DFT results

Cs<sub>2</sub>ZrCl<sub>4</sub>Br<sub>2</sub>(001) surface [No. 12], 12.2 Å film by HSEsol -> calculated smallest valence-to-conduction band gap at the same k-point 4.524 eV